DFT results

Task: estimate the r2SCAN-D4//PBE0-D3(BJ) result for the gas-phase reaction Zr(CH2tBu)(NMe2)3 → Zr(NMe2)3 + CH2tBu (remark: not checked against measurements).
Answer: bond dissociation energy at 298 K (as an enthalpy) 267.5 kJ mol⁻¹

Task: estimate the transition-state theory on optB88-vdW//r2SCAN+rVV10 result for methoxo(methyl)bis(methylcyclopentadienyl)hafnium adsorbed on clean W(110) (1.13 nm² cell, gas at 10 Pa) (remark: not checked against measurements; crowded by its periodic images; the adsorbed molecule has a nearly broken bond).
Answer: base-10 logarithm of the equilibrium fractional coverage of the intact adsorbate at 250 °C, without reactions 0.0

Task: estimate the transition-state theory on HSE06-D3(BJ)//r2SCAN+rVV10 with a CCSD(T) cluster correction result for the etch step (*C)3SiH + CF3(g) → (*C)3Si• + CHF3(g) (CF3• taking H) on (0001) face of 4H-SiC with one hydrogen atom bonded to every surface silicon atom (0.98 nm² cell) (remark: this method missed its lab check on barriers; on the hexagonally stacked one of this polytype's two terraces; semilocal DFT tends to lower or remove radicals' barriers).
Answer: log₁₀[r(1 Torr, 25 °C)/s⁻¹] for reaction from the gas phase (r per free site) 0.3, log₁₀[r(1 Torr, 250 °C)/s⁻¹] for reaction from the gas phase (r per free site) 1.3, log₁₀[r(1 Torr, 600 °C)/s⁻¹] for reaction from the gas phase (r per free site) 2.0 and log₁₀ of the surface reaction rate constant k (s⁻¹) from the adsorbed state at 25 °C 8.8

Q: What does ωB97M-V/SMD//B3LYP-D4 with no outer waters and a literature proton hydration energy give for the acid ionization [Ta(C3H2O4)(OH)3(H2O)](aq) ⇌ H⁺(aq) + [TaO(C3H2O4)(OH)2(H2O)]⁻(aq) (ligand, in any protonation state: malonate) (remark: this method missed its lab check; the method's mean absolute error on like measurements is 4.1 log units)?
A: The pKa (25 °C) is 0.9 and the ΔG° of reaction at 25 °C is 5.2 kJ mol⁻¹.

Q: What does HSE06 give for Au at an interstitial site in diamond cubic elemental silicon in Fd-3m, No. 227 (charge 0, spin 1/2, about Td symmetry) (remark: this charge is never the stable one; probably depends on the cell's size)?
A: The total spin population on the Au atoms is 0.13 electrons and the total spin population on the Si atoms is 0.87 electrons.

Task: estimate the r2SCAN-D4//ωB97X-D3(BJ) result for the gas-phase dissociative ionization e⁻ + BMe2(OSiH3) → BMe2 + SiH3O⁺ (rearranged) + 2 e⁻ (remark: not checked against measurements).
Answer: reaction threshold energy from thermochemistry at 0 K 12.47 eV

Q: What does r2SCAN-D4//ωB97X-D3(BJ) give for gas-phase N2H4 activation by Ru(CO)3 through oxidative addition to yield Ru(NH2)2(CO)3 (remark: the same calculation in ωB97M-V missed its lab check on transition metals' reaction enthalpies)?
A: The H(products) − H(reactants) at 298 K is -265.5 kJ mol⁻¹.

Task: estimate the ωB97M-V//ωB97X-D3(BJ) result for the gas-phase dissociation Si(CF3)⁺ (rearranged) → Si⁺ + CF3 (remark: not checked against measurements).
Answer: E_diss at 0 K 4.45 eV

Task: estimate the ωB97M-V with measured sublimation enthalpies result for the reaction Ru(C6H6)(tmm)(g) + 4 NH3(g) → Ru(s) + C6H6(g) + 4 HCN(g) + 7 H2(g) (tmm: trimethylenemethane) (remark: this method missed its lab check).
Answer: 298 K reaction enthalpy 5.22 eV

Task: estimate the r2SCAN+rVV10 result for the reaction Si-H + H2 → Si-H + H2 of one molecule with one Si-H bond in non-crystalline SiC hydrogenated to 42 at.% H (cell formula Si40C44H60) (at one 1.5 Å bond picked as typical, with the attacked Si bonded to 1 H and 3 C, and the leaving H to 1 Si) (remark: not checked against measurements; the glass is a bond-switching model).
Answer: pre-reactive complex energy relative to the separated reactants (free molecule and empty glass) 0.47 eV

Task: estimate the r2SCAN result for P on the Cu site at the (112)[1-10] symmetric tilt grain boundary in θ-CuAl2 (one solute atom per 0.83 nm²) (remark: not checked against measurements).
Answer: energy change on moving the solute from a substitutional site in bulk CuAl2 to the most stable segregation site -0.15 eV

Task: estimate the r2SCAN + Boltzmann transport with a constant relaxation time result for K2Mg5Sn3 in I4/mmm, No. 139 (r2SCAN structure) (remark: this method missed its lab check on Hall coefficients for a constant mean free path; a component's sign depends on the scattering that is assumed; so anisotropic that a polycrystal's value can lie far from the mean).
Answer: ordinary low-field Hall coefficient R_H for B ∥ a at 295 K (negative for electrons) -3.77 ×10⁻¹⁰ m³/C, ordinary weak-field Hall coefficient at 295 K with the field along the c axis (negative for electron-like carriers) 45.7 ×10⁻¹⁰ m³/C and low-field ordinary Hall constant at 295 K, averaged over field directions (positive if hole-like) 12.7 ×10⁻¹⁰ m³/C

Q: What does scalar-relativistic Hartree-Fock give for an isolated pair of neutral Pd and W atoms (lowest electronic state found, head-on collision, by centre-of-mass energy) (remark: not checked against measurements; lacks spin-orbit coupling, which matters here)?
A: The r_min(E = 3 eV) is 1.977 Å, the r_min(E = 10 eV) is 1.707 Å, the r_min(E = 30 eV) is 1.447 Å and the r_min(E = 100 eV) is 1.181 Å.

Task: estimate the r2SCAN with HSE06 band edges result for Hf at the Zn position in zinc blende ZnSe in F-43m, No. 216 (in the growth that favours it most, with chemical potentials relative to the elements of -1.25 eV for Hf and 0 eV for Zn) (remark: not checked against measurements).
Answer: energy of formation for net charge +2 with the electron chemical potential at the VBM -1.11 eV and ΔH_f (E_F = E_VBM + E_g/2) 1.31 eV

Q: What does r2SCAN+rVV10 give for w-Ga0.75Sc0.25N:Gd with Gd at 8.33% of cation sites (stress-free, one quasi-random Ga32Sc12Gd4N48 cell, lowest unconstrained path found for polarization reversal in 48 formula units) (remark: 4f levels left out)?
A: The saddle-point volume per cation site is 25.43 Å3, the saddle-point c/a ratio is 1.557 and the calculated band gap E_g (at the transition state) is 2.34 eV.

Q: What does optB88-vdW//rev-vdW-DF2 give for Rh(CH2CHCH2)(CO)2 adsorbed on Rh(211) (remark: the same calculation in rev-vdW-DF2 missed its lab check on binding energies)?
A: The harmonic Gibbs free energy of adsorption at 10 Pa and 200 °C is -2.78 eV, the harmonic Gibbs free energy of adsorption at 10 Pa and 300 °C is -2.49 eV and the harmonic Gibbs free energy of adsorption at 10 Pa and 400 °C is -2.20 eV.

Task: estimate the r2SCAN result for a Si3≡C• dangling bond near the Al2O3/4H-SiC(0001) interface (0.9 Å into the 4H-SiC from interface 2, the C face, (000-1), of 4H-SiC against Al2O3, total charge +1, reaction: among the atoms of C-H + H in a bond of the channel, a step that breaks C-Si, C-H and Al-H and forms C-H and C-Al) (remark: one path at one site in one model; a more direct path may be much lower; the reactants have a lower arrangement; the products have a lower arrangement; only H's modes are counted; the same calculation in HSE06 missed its lab check).
Answer: zero-point energy correction to the forward activation energy, with hydrogen -0.139 eV, zero-point correction to the forward migration or reaction barrier for ²H -0.099 eV, zero-point shift of the backward barrier, protium -0.130 eV, ZPVE correction to the reverse reaction barrier with D -0.092 eV, ZPE correction to the reaction energy (H) -0.010 eV and ΔE_ZPE (reaction, D) -0.007 eV

Task: estimate the r2SCAN+rVV10//PBE0-D3(BJ) result for the gas-phase reaction Al(CH3CH(CH2)CH3)2Cp → AlH(CH3CH(CH2)CH3)Cp + CH3C(CH2)CH3 (remark: the same calculation in ωB97M-V missed its lab check on main-group barriers).
Answer: one-step enthalpy of activation, 298 K 115.8 kJ mol⁻¹

Q: What does LDA on r2SCAN+rVV10 geometries give for a short-circuited ZrN(111)/ZrO2(001)/ZrN(111) capacitor with a polar Pca2_1 film and Zr-terminated electrodes (8 cation planes thick, rock-salt ZrN strained to fit the film, abrupt single-domain model, polarization counted from cubic fluorite) (remark: the same calculation in HSE06 missed its lab check; the electrode is strained by up to 6.2%; a band edge is near the Fermi level in r2SCAN+rVV10, so carriers may spill into the film)?
A: The electron Schottky barrier height with polarization pointing away from the interface is 0.53 eV, the electron Schottky barrier height with polarization pointing toward the interface is 0.29 eV, the p-type SBH (polarization away from the interface) is 3.28 eV and the hole Schottky barrier height with polarization pointing toward the interface is 3.52 eV.

Task: estimate the B2GP-PLYP-D3(BJ)//ωB97X-D3(BJ) result for dissociative ionization of gaseous Zr(OH)2 to Zr(OH)⁺ + OH + 2e⁻ by electron impact (remark: not checked against measurements; a ground state's spin is unsure).
Answer: reaction threshold energy from thermochemistry at 0 K 11.60 eV

Q: What does ωB97M-V//ωB97X-D3(BJ) give for the gas-phase dissociation C2F5CH2OH⁺ → CF3CF2CH2O + H⁺ (parent molecule: 2,2,3,3,3-pentafluoro-1-propanol) (remark: not checked against measurements)?
A: The E_diss at 0 K is 7.10 eV.

Q: What does PBEsol give for F segregated at the Σ5 (210)[001] symmetric tilt grain boundary in fcc Ir (one solute atom per 0.83 nm²) (remark: only its sign in r2SCAN was checked against measurements; a lower, rearranged form isn't counted; the fracture surfaces are metastable)?
A: The Rice-Wang ΔW_sep per solute, most favorable free-surface site on either side of the fracture (< 0 embrittling) is -3.53 eV.

Q: What does PBEsol ΔSCF on r2SCAN+rVV10 geometries give for a surface O atom (bonded to H and 2 Al, and to Ga of the adsorbate; donating 2 H bonds to O; 0.1 Å above the adsorbate-free surface's top heavy atom) beside intact adsorbed GaEt3 on hydroxylated α-Al2O3(0001) (15.3 bridging OH/nm²) (coverage 0.73 per nm²) (remark: its lab check passed, but had no case like this)?
A: The O 1s binding energy (referenced to the vacuum level of the adsorbate-free surface, calibrated to one measured line) is 535.93 eV and the O 1s chemical shift referenced to the substrate's own O 1s line is 1.59 eV.

Task: estimate the RPBE//r2SCAN+rVV10 result for the etch step *HfF2 + HCl(g) → *HfF2-Cl + H (on 1 O) (HCl splitting its H-Cl bond) on fluorinated monoclinic HfO2(001), with 7.6 bridging F per nm² (1.06 nm² cell) (remark: not checked against measurements; the surface is metastable, as it has a lower form).
Answer: E(product) − E(separated reactants) -0.61 eV

Task: estimate the a collision-limit estimate on CCSD(T)//PBE0-D3(BJ) result for the gas-phase reaction MnCp(CO)2(CNMe) → MnCp(CO)2 + CNMe (CNMe: methyl isocyanide) (remark: not checked against measurements; a ground state's spin is unsure).
Answer: upper bound on log10(k∞/s⁻¹) at 200 °C -6.0, upper bound on log10(k∞/s⁻¹) at 300 °C -1.6 and upper bound on log10(k∞/s⁻¹) at 400 °C 1.5

Q: What does PBE0-D3(BJ)//ωB97X-D3(BJ) give for the gas-phase reaction e + SiCl3(NiPr2) → SiCl3 + NiPr2⁺ + 2e with rearrangement of the cation (remark: not checked against measurements)?
A: The reaction threshold energy from thermochemistry at 0 K is 9.06 eV.

Task: estimate the rev-vdW-DF2 result for the reaction Al(CH3CH(CH2)CH3)(CH3CH(CH3)O)* → Al(CH3CH(CH3)O)* + CH3CH(CH2)CH3* on Al-terminated Al3Ti(110).
Answer: stretched Al-C bond length in the TS geometry (bond breaking) 2.96 Å, imaginary frequency of the transition state (magnitude, rigid slab) 39 cm-1, Bader charge on the adsorbate in the transition state (net) -1.17 e and zero-point energy correction to the forward activation energy -0.05 eV

Task: estimate the HSE06 on r2SCAN geometries result for an O atom (bonded to 2 In, 1 Ga and 1 Zn; 3.68 Å from the defect) at interstitial H (charge -1; as H on metal; nearest metals Zn at 1.7 Å, Ga at 1.9 Å, In at 3.0 Å, In at 3.3 Å and Zn at 3.4 Å) in glassy InGaZnO4 (remark: such values missed their lab check; a learned potential made the glass; usually not the lowest form at this charge).
Answer: oxygen-17 quadrupolar coupling C_Q 3.41 MHz

Q: What does r2SCAN+rVV10 give for the etch step CHF3(g) → CHF2 (near the surface, with no covalent bond to it) + F (on 1 Ni) (CHF3 breaking its C-F bond) on adsorbate-free NiO(100) (1.38 nm² cell) (remark: no Hubbard U)?
A: The zero-point energy correction to the pre-reaction adsorption energy is 0.02 eV.

Task: estimate the LAK on r2SCAN geometries result for an In atom (bonded to 6 O at 2.12 to 2.40 Å) in non-crystalline In–Ga–Zn oxide with [In]:[Ga]:[Zn] = 3:1:2 (defect-free, quenched sample 7) (remark: such values missed their lab check, which had only other elements; a learned potential made the glass).
Answer: nuclear quadrupole interaction constant C_Q(¹¹⁵In) 302 MHz

Task: estimate the B2GP-PLYP-D3(BJ)//ωB97X-D3(BJ) result for electron-impact cracking of BCl2Br gas to BCl2⁺ + Br + 2e⁻ (remark: not checked against measurements).
Answer: reaction threshold energy from thermochemistry at 0 K 11.52 eV

Task: estimate the a mean-field microkinetic model on optB88-vdW//rev-vdW-DF2 (worse than guessing on published processes) result for thermal ALD of PtSi on Si-terminated PtSi(011) (axes b < a < c) from Pt(CH3)2(cod), then SiH3CH3 (doses: 10 Pa for 2 s then 100 Pa for 10 s, with 5 s purges, cod: 1,5-cyclooctadiene) (remark: this model missed its lab check; growth from the precursor alone may be false; the model has no sink for the precursor's carbon, so any that stays limits growth; saturation is unsure, as dense layers rebuild the surface; no growth of PtSi, with solid C favoured; that may be false, as this functional puts deposition too far uphill).
Answer: net Pt loading per cycle at T = 100 °C 0.00 atoms/nm², net Si loading per cycle at T = 100 °C 0.00 atoms/nm², net Pt loading per cycle at T = 200 °C 0.00 atoms/nm², net Si loading per cycle at T = 200 °C 0.00 atoms/nm², net Pt loading per cycle at T = 400 °C 0.00 atoms/nm² and net Si loading per cycle at T = 400 °C 0.00 atoms/nm²